With DFT (PBEsol), we obtain for a (10-10)-oriented surface of V₂CrB₆ [P6/mmm, No. 191] (4.4 Å thick layer) a magnetic moment of 0.00 μB/atom.
With DFT (r2SCAN), we obtain for a Zr-for-Ca substitution in CaYSe₂ [P4/mmm, No. 123] (1 of 8 replaced) a lattice constant a of 4.101 Å, a lattice constant c of 5.789 Å, a mean distance from the doped site to its 6 nearest neighbours of 2.852 Å and a change in volume per atom of -1.228 %.
Calculations on Zn2SnGeAs4 [I-4] with PBEsol+D3 yield a volume of 23.1 Å³/atom.
Calculations on a neutral vacancy on the Fe sublattice (site 1 of 2) in NaFe₂BiO₆ [R3, No. 146] (40-site supercell) with PBEsol+DMFT yield a largest lasting moment of a d shell in the paramagnet of 4.064 μB and a largest instantaneous moment of a d shell of 4.183 μB.
Calculations on neutral interstitial O in Sr₂CoZnO₂Se₂ [Cm, No. 8] (32-site supercell) with r2SCAN0 yield a calculated widest gap near the Fermi level of 4.074 eV, a calculated gap between filled and empty levels of 4.074 eV, a net spin moment of the cell of 0.000 μB and a largest spin moment on one atom of 2.506 μB.
With HISS, we obtain for FeCoPtNi [I-4m2, No. 119] a calculated band gap of 0.00 eV.
Calculations on a neutral Al-on-Mo antisite defect (14-fold site) in TiNb₂Mo₄Al [R-3m, No. 166] (32 atoms per supercell, pure elements as reference) with hybrid DFT (HSE06) (remark: doubtful: it includes the strain energy of another functional's geometry) yield a formation energy of -0.83 eV.
Calculations on Ni substituting for Li in LiCaSb [Pnma] (1 in 8) with DFT (r2SCAN) yield a lattice constant a of 7.612 Å, a lattice constant b of 4.633 Å, a lattice constant c of 8.223 Å, a mean distance from the doped site to its 4 nearest neighbours of 2.756 Å and a change in volume per atom of -1.971 %.